Computed values

According to r2SCAN+rVV10, OsLiCl<sub>6</sub> (C2/m, no. 12) has a mean Li Bader volume of 3.6 Å3, a mean Os Bader volume of 12.8 Å3 and a mean Cl Bader volume of 27.7 Å3.
According to r2SCAN+U, RuNiBa<sub>2</sub>O<sub>6</sub> (Fm-3m, no. 225) has a mean Ba Bader volume of 20.6 Å3, a mean Ni Bader volume of 8.6 Å3, a mean Ru Bader volume of 9.2 Å3 and a mean O Bader volume of 11.7 Å3.
According to DFT-r2SCAN, Co<sub>2</sub>FeScC (P4/mmm, no. 123) has a mean Sc Bader volume of 9.9 Å3, a mean Fe Bader volume of 12.3 Å3, a mean Co Bader volume of 12.7 Å3 and a mean C Bader volume of 8.8 Å3.
According to DFT-r2SCAN, CaLa2NbO6 (R-3) has a mean Ca Bader volume of 11.0 Å3, a mean La Bader volume of 19.1 Å3, a mean Nb Bader volume of 9.8 Å3 and a mean O Bader volume of 13.9 Å3.